Computed values

Crystal & Space group & System & Functional & Remark & Result & experiment \\
\hline
HfTiN & Pmn21, #31 & neutral Ti vacancy defect (Vac_Ti), simulation box of 24 atoms & PBE & - & electronic DOS in a window of about ±0.4 eV centered on the Fermi energy 0.587 states/eV per atom & - \\
GeSn5N8 & Pm & - & PBEsol & doubtful: the gap is so narrow that the bands may be inverted & directional harmonic mean hole mass ⟨1/mh*⟩⁻¹ 2.151 m0 & - \\
Ni & Fm-3m & (001) surface, 6.9 Å film & PW91 & - & electronic DOS in a window of about ±0.2 eV centered on the Fermi energy 1.757 states/eV per atom; spin polarization near the Fermi level -81.25 %; max. atomic spin moment ms 0.732 μB & - \\
FeB-type TiSi & Pnma, #62 & (100) surface plane, 13.1-Å-thick slab & r²SCAN & - & electronic DOS in a window of about ±0.2 eV centered on the Fermi energy 0.480 states/eV per atom & - \\
TiMo3CN3 & P3m1, #156 & O substitutional on C (O_C), substitution level 1/4 & PBE & doubtful: it includes the strain energy of another functional's geometry & energy of substitution -1.12 eV & - \\
InGa2N3 & Cm, #8 & (010) surface plane, 15.0-Å-thick slab & PBE & - & average nearest-neighbor distance 1.977 Å; slab thickness d between the centres of the outermost atoms 13.44 Å; shortest interatomic contact 1.867 Å & - \\
Ga2Al2SiO8 & C2/m & - & PBEsol & doubtful: it includes the strain energy of another functional's geometry & formation energy per atom -2.54 eV/atom & - \\
villiaumite (NaF) & - & - & RPBE & - & calculated energy band gap 5.98 eV & band gap = 11.5 eV \\
YFe2Si2 & I4/mmm, #139 & Sb substitutional on Si (Sb_Si), substitution level 1/10 & PET-OMat-S (machine-learned potential) & - & energy of substitution 1.37 eV & - \\
WMoO6 & Pm & sheet, 2 layers & rev-vdW-DF2 & - & cleavage energy Ecl 0.32 J/m2 & - \\
Ca2AsCl & P3m1 & neutral As vacancy, 36-atom cell & PBEsol & - & avg. 1NN radial relaxation around the defect (+ outward, − inward) -0.025 Å; largest displacement of a host atom 0.156 Å & - \\
WTiN2 & P-3m1 & (10-10) surface, 9.9 Å film & SevenNet-l3i5 (machine-learned potential) & - & surface energy σ 1.01 J/m2 & - \\